First-principles data

- CoIrLa₆ in R-3, Ni-on-Co substitution, 1/4 substitution: r2SCAN energy of substitution -0.4 eV
- Ag₆YMg in C2/m, Ta-on-Y substitution, 1/4 substitution: HSE06 energy of substitution 2.8 eV
- InHf₂N in P6₃/mmc, W-on-Hf substitution, 1/16 substitution: r²SCAN+SOC (remark: doubtful: it includes the strain energy of another functional's geometry) energy of substitution 2.9 eV
- Ga₆P₅As in P31m, Ge-on-P substitution (site 1 of 2), 1/15 substitution: mBEEF (remark: doubtful: it includes the strain energy of another functional's geometry) energy of substitution 1.9 eV
- In₃Zn₈La₃ in C2/m, Mg-on-In substitution (8-fold site), 1/6 substitution: BEEF-vdW (remark: doubtful: it includes the strain energy of another functional's geometry) energy of substitution 0.1 eV
- Pt₂RuTa in P4/mmm, W-on-Ta substitution, 1/8 substitution: PBEsol energy of substitution 1.8 eV
- Sr₅Se₄Te in I4/m, Sb-on-Se substitution, 1/16 substitution: optB88-vdW (remark: doubtful: it includes the strain energy of another functional's geometry) energy of substitution 3.4 eV
- V3Co in Pm-3n, Bi substituting for V, 1 in 24: r2SCAN energy of substitution 2.4 eV
- Sb₄SeTe₅ in R3m, As-on-Se substitution, 1/4 substitution: r²SCAN+D3(BJ) energy of substitution 0.8 eV
- TiSiC₂ in P3m1, Ga-on-Si substitution, 1/9 substitution: PBEsol (remark: doubtful: it relaxed to a cell whose proportions differ from the given one's by over 8%) energy of substitution 2.1 eV
- Co3Sn2Se2 in R-3m, Te substituting for Se, 1 in 8: PET-OMat-S (machine-learned potential) energy of substitution 0.9 eV
- AlAuNiHf in P-3m1, Ta-on-Hf substitution, 1/8 substitution: r²SCAN+SOC energy of substitution 1.3 eV
- MgAl2O4 in I41/amd, As substituting for Mg, 1 in 4: HSE06 (remark: doubtful: it includes the strain energy of another functional's geometry) energy of substitution 7.8 eV
- L21 FeCo₂Si, Rh-on-Co substitution, 1/16 substitution: SevenNet-0 (machine-learned potential) energy of substitution -0.2 eV
- chalcopyrite GaCuS₂, Bi-on-S substitution, 1/16 substitution: LDA (remark: doubtful: it includes the strain energy of another functional's geometry) energy of substitution 3.0 eV
- TaSi₃C₄ in P3m1, B-on-C substitution (site 3 of 4), 1/16 substitution: PBEsol energy of substitution 0.8 eV
- Hg₂CdTe₃ in Pmm2, I-on-Te substitution (site 2 of 4), 1/12 substitution: PET-OMat-S+D3(BJ) (machine-learned potential) energy of substitution -0.4 eV
- trirutile Bi₂MgO₆, Ni-on-Bi substitution, 1/8 substitution: r2SCAN energy of substitution 3.1 eV
- Ru3Pt in P63/mmc, Ag substituting for Ru, 1 in 18: PBEsol energy of substitution 1.3 eV
- Pb3Cd5S6Te2 in Cm, P substituting for S (site 2 of 6), 1 in 12: PBEsol energy of substitution 1.9 eV
- Bi₂Na₂KRb₃ in P3m1, Se-on-Bi substitution (site 1 of 2), 1/8 substitution: LDA (remark: doubtful: it includes the strain energy of another functional's geometry) energy of substitution -0.8 eV
- Cu₂GeS₃ in Imm2, Cl-on-S substitution (next to 3 Cu and 1 Ge), 1/15 substitution: MACE-MPA-0 (machine-learned potential) energy of substitution 0.2 eV
- PdCoSi in P4/nmm, Ge-on-Si substitution, 1/8 substitution: LDA (remark: doubtful: it includes the strain energy of another functional's geometry) energy of substitution 0.9 eV
- HgAt2 in P42/nmc, Li substituting for Hg, 1 in 8: r²SCAN+D3(BJ) energy of substitution -1.1 eV
- CoIrSi4 in P4/mmm, Pt substituting for Ir, 1 in 4: SevenNet-0 (machine-learned potential) energy of substitution 0.0 eV
- AgInS2 in Pmn21, Te substituting for S (next to 1 Ag and 3 In), 1 in 16: HSE06 (remark: doubtful: it includes the strain energy of another functional's geometry) energy of substitution 0.4 eV
- KNa2SbCl6 in R3, Rb substituting for Na (site 1 of 2), 1 in 8: HSE06 energy of substitution -0.1 eV
- Ru₃TiSc₂Si₃ in Cm, Sb-on-Si substitution (next to 3 Ru, 4 Sc and 2 Ti), 1/9 substitution: SevenNet-0 (machine-learned potential) energy of substitution 0.9 eV
- Hf₃Ge₂ in P4/mbm, vanadium-on-Ge substitution, 1/12 substitution: HSE06 energy of substitution 2.8 eV
- MoSi₅C₆ in P3m1, Sb-on-Si substitution (site 4 of 5), 1/20 substitution: r²SCAN+SOC energy of substitution 4.0 eV
- YAP (AlYO₃), La-on-Y substitution, 1/8 substitution: r2SCAN energy of substitution 0.6 eV
- La₄Ba₃O₉ in R3, P-on-O substitution (site 3 of 3), 1/18 substitution: r²SCAN+D3(BJ)-ATM (remark: doubtful: it includes the strain energy of another functional's geometry) energy of substitution 5.2 eV